formula  case  theory  remark  result
gaseous VOBr3⁺  doublet, cation of: tribromooxovanadium  ωB97X-D3(BJ)  -  lowest integrated spin density on a single Br atom (Hirshfeld partitioning) 0.04; highest Br Hirshfeld spin population 0.52
a-Al2O3 with a surface OH coverage of 7.2 per nm²  reaction OH* + OctPO3H2 → C8H18O3P* + H2O (OctPO3H2 = octylphosphonic acid), cell footprint 2.22 nm²  HSE06-D3(BJ)//r²SCAN+rVV10  not checked against measurements; one patch of a glass that a learned potential made; other bonds change too; the path is probably at a poor site; the slab has a lower form  reaction energy from the separated reactants to the adsorbed products -1.79 eV; reaction energy to the fully separated products, referenced to the separated reactants -1.30 eV; product desorption energy 0.49 eV
single-silanol-terminated (101) surface of α-cristobalite SiO2 with a hydroxyl density of 4.9 nm⁻²  etch step (*O)3Hf(OH) + HCl(g) → (*O)3HfCl + H2O(g) (HCl replacing OH; Hf in place of the reacting Si atom), computational cell spanning 1.63 nm² in the surface plane  r²SCAN+rVV10  -  position of the slab's highest filled level prior to reaction, with the vacuum level set to zero -8.21 eV; lowest unoccupied orbital energy of the initial slab on the absolute vacuum scale -1.62 eV; E_HOMO of the reacted slab (E_vac = 0, any gas product removed) -8.24 eV; lowest unoccupied energy level of the slab relative to vacuum after the reaction step and removal of any gaseous product -1.63 eV
trimethylaluminium on clean GaSb(110)  molecular adsorption, coverage 0.63 nm⁻²  r²SCAN+rVV10  -  Bader charge on the adsorbate (net, positive for electron loss) 0.17 e; VL shift upon adsorption -0.20 eV
loss of H⁺ and H2O from [Cu(C3H4N2)(H2O)5]²⁺ to give [Cu(C3H4N2)(OH)(H2O)3]⁺ in aqueous solution  ligand, in any protonation state: pyrazole  r²SCAN-D4/SMD//B3LYP-D4 with no outer waters and a literature proton hydration energy  the same calculation in ωB97M-V/SMD missed its lab check; the method's mean absolute error on like measurements is 4.0 log units  acidity constant pK_a at 25 °C 4.2
nitrided SiO2/4H-SiC (polar faces)  O atom (bonded to 3 Si at 1.75 to 1.83 Å; 4.5 Å from the defect's centre; 3.3 Å into the amorphous SiO2 from the interface at the Si face (0001) of 4H-SiC) at an O vacancy (charge +2; 5.4 Å into the amorphous SiO2 from the interface at the Si face (0001) of 4H-SiC) in a stack  r²SCAN ΔSCF on HSE06 geometries  atoms' shifts narrowly missed their lab check; one small model of the interface; atoms move off their sites  O 1s CLS vs. mean BE inside defect-free a-SiO2 2.73 eV
bare Cu(111) versus amorphous SiO2 with 4.1 OH per nm²  initial uptake of tetrakis(dimethylamido)molybdenum with no inhibitor, precursor at 10 Pa  transition-state theory on r²SCAN+rVV10 (no better than guessing on published processes)  this method missed its lab check on sticking probabilities; first steps on ideal surfaces, not a film's selectivity; one patch of a glass that a learned potential made; the slab has a lower form; this approach missed its lab check on selectivity; uptake on Cu(111) may be too high; uptake on SiO2 may be too high  log10 uptake rate on Cu(111) minus log10 uptake rate on SiO2 at 150 °C 0.0; log10 uptake rate on Cu(111) minus log10 uptake rate on SiO2 at 250 °C 0.0; log10 uptake rate on Cu(111) minus log10 uptake rate on SiO2 at 350 °C 0.0
zinc blende AlN  stress-free  PBEsol  the same calculation in HSE06 missed its lab check  computed bandgap energy 3.18 eV